According to r²SCAN, Al$_2$BiP (space group I-42d) (carriers: holes, per-atom: 0.1) has a superconducting temperature with 0.1 holes per atom in r2SCAN of 12.8 K, a superconducting temperature by anisotropic theory with 0.1 holes per atom in r2SCAN of 13.0 K, an electron-phonon coupling λ with 0.1 holes per atom in r2SCAN of 1.32 and a logarithmic mean energy of the phonons that couple with 0.1 holes per atom in r2SCAN of 10.2 meV.
At the r²SCAN level, LiAgTe (space group F-43m) (carriers: holes, per-atom: 0.1) shows a superconducting temperature with 0.1 holes per atom in r2SCAN of 0.0 K, a superconducting temperature by anisotropic theory with 0.1 holes per atom in r2SCAN of 0.0 K, an electron-phonon coupling λ with 0.1 holes per atom in r2SCAN of 0.24 and a logarithmic mean energy of the phonons that couple with 0.1 holes per atom in r2SCAN of 10.8 meV.
According to r²SCAN, Mg2CdSb6 (space group I4122) (carriers: holes, per-atom: 0.1) has a superconducting temperature with 0.1 holes per atom in r2SCAN of 6.9 K, a superconducting temperature by anisotropic theory with 0.1 holes per atom in r2SCAN of 7.1 K, an electron-phonon coupling λ with 0.1 holes per atom in r2SCAN of 1.16 and a logarithmic mean energy of the phonons that couple with 0.1 holes per atom in r2SCAN of 6.8 meV.
According to r²SCAN, Mo$_4$Te$_5$Se$_3$ (space group R3m) (carriers: holes, per-atom: 0.1) has a superconducting temperature with 0.1 holes per atom in r2SCAN of 6.8 K, a superconducting temperature by anisotropic theory with 0.1 holes per atom in r2SCAN of 7.9 K, an electron-phonon coupling λ with 0.1 holes per atom in r2SCAN of 0.82 and a logarithmic mean energy of the phonons that couple with 0.1 holes per atom in r2SCAN of 12.4 meV.